Calculated properties

Within DFT (r2SCAN), C1 Ge1 Mn3 in I4/mcm, no. 140 (remark: doubtful) is found to have a formation energy of -0.11 eV per atom.
Within r2SCAN+rVV10, Br6 Cs2 Hg1 Sn1 in R-3, no. 148 (remark: doubtful: it includes the strain energy of another functional's geometry) is found to have a formation energy of -1.46 eV per atom.
NbCu2 in I4/mmm was studied in vdW-DF3-opt2 (remark: doubtful: it includes the strain energy of another functional's geometry), where its formation energy equals 0.05 eV per atom.
Pt7 Si2 Zn1 in I4/mmm, no. 139 was studied in DFT-PBEsol, where its formation energy equals -0.58 eV per atom.
Ga3 La2 N6 Y1 in C2, no. 5 was studied in DFT (r2SCAN), where its formation energy equals -1.14 eV per atom.
Within r2SCAN+D3(BJ)-ATM, Bi1 In2 Sb3 Te9 in Cm, no. 8 (remark: doubtful: it includes the strain energy of another functional's geometry) is found to have a formation energy of -0.23 eV per atom.
Within SOGGA, Cu1 Pt2 Zn1 in I4/mmm, no. 139 (remark: doubtful: it includes the strain energy of another functional's geometry) is found to have a formation energy of -0.35 eV per atom.
Within hybrid DFT (HSE06), Cl6 Ge1 Sc1 Tl1 in P312, no. 149 is found to have a formation energy of -1.57 eV per atom.
Fe1 Pd1 Pt3 in P-1, no. 2 was studied in DFT (r2SCAN), where its formation energy equals -0.22 eV per atom.
KSnH in P21/m was studied in DFT-PBEsol, where its formation energy equals -0.22 eV per atom.
A sheet of Mo2 Nb1 S5 Se1 in Cm, no. 8 (1 layer) was studied in rev-vdW-DF2, where its formation energy equals -0.96 eV per atom.
Within rVV10, Cl2 Co1 O8 in R-3, no. 148 is found to have a formation energy of -0.06 eV per atom.
Ga2 Pd2 Y1 Zn1 in P-3m1, no. 164 was studied in rev-vdW-DF2 (remark: doubtful: it includes the strain energy of another functional's geometry), where its formation energy equals -0.68 eV per atom.
Within MACE-MPA-0 (machine-learned potential), Ca2 Cu2 Ga1 in Immm, no. 71 is found to have a formation energy of -0.29 eV per atom.
A sheet of Ce1 H2 O6 P2 in P-3m1, no. 164 (1 layer) was studied in r2SCAN+D3(BJ), where its formation energy equals -2.22 eV per atom.
Sn1 Y4 Zn3 in R-3m, no. 166 was studied in DFT (r2SCAN), where its formation energy equals -0.51 eV per atom.
Within DFT (r2SCAN), As3 Mo2 in P21/m, no. 11 is found to have a formation energy of -0.24 eV per atom.
In5 Sn1 in R32, no. 155 was studied in DFT-PBEsol, where its formation energy equals 0.01 eV per atom.
Within hybrid DFT (HSE06), Hg1 Li2 Se4 Si1 in I-42m, no. 121 is found to have a formation energy of -0.84 eV per atom.
Within PET-MAD-S 1.6 (machine-learned potential), C4 Hf4 N1 Zr4 in C2/m, no. 12 is found to have a formation energy of -1.03 eV per atom.
Cd2 La6 Ru6 Zn1 in Immm, no. 71 was studied in DFT (r2SCAN), where its formation energy equals -0.25 eV per atom.
Al1 Pt1 Zr1 in P-62m, no. 189 was studied in PET-MAD-S 1.6 (machine-learned potential) (remark: doubtful: it relaxed to a cell whose proportions differ from the given one's by over 8%), where its formation energy equals -1.15 eV per atom.
Within DFT-PBEsol, HfTiAu10Zn8 in I4/mmm is found to have a formation energy of -0.29 eV per atom.
Co6 Fe1 Ni5 in Immm, no. 71 was studied in PET-OMat-S (machine-learned potential), where its formation energy equals 0.00 eV per atom.